Within HSE06@PBE, MgZnGe$_{2}$O$_{6}$ (R3) is found to have a calculated electronic band gap of 4.52 eV.
The (0001) surface of Rh2O3 (R-3c) (9.3 Å film) was studied in PET-OMat-S+D3(BJ) (machine-learned potential), where its surface energy γ equals 1.66 J/m2.
Within PBE+D3(BJ), a sheet of BiSbTe$_{3}$ (P2$_{1}$/m) (1 layer) is found to have an average nearest-neighbor distance of 3.019 angstrom, a height difference Δz between the highest and lowest atoms of 7.498 angstrom, an a-axis length of 4.282 angstrom and a b lattice parameter of 7.429 angstrom.
Zr$_{2}$NbMn$_{8}$Al (P3m1) was studied in DFT (PBE), where its calculated density equals 7.642 g/cm³, its average nearest-neighbor distance equals 2.499 angstrom, its a-axis length equals 4.819 angstrom, its lattice parameter c equals 8.017 angstrom, its average distance from Zr to its 16 nearest neighbors equals 2.903 angstrom and its average distance from Nb to its 16 nearest neighbors equals 2.843 angstrom.
Ni3Sb (Pmmn) was studied in DFT (PBEsol), where its DOS within ~0.2 eV of E$_{F}$ equals 0.717 states/eV per atom.
Within DFT (PBE), TiSnO$_{4}$ (I$\bar{4}$m2) is found to have a volume per atom of 13.0 Å³/atom.
Within r2SCAN meta-GGA, an ordered Ta$_{0.25}$Nb$_{0.75}$C(11$\bar{2}$0) slab (R$\bar{3}$m) (6.3 Å film) (remark: doubtful: it includes the strain energy of another functional's geometry) is found to have a surface energy γ of 3.30 J/m2.
In experiments on InN (P63mc), the electron affinity is 5.8 eV. an InN(110) slab (F$\bar{4}$3m) (3.6 Å film) was studied in DFT (PBE), where its electron affinity (EA) equals 4.30 eV.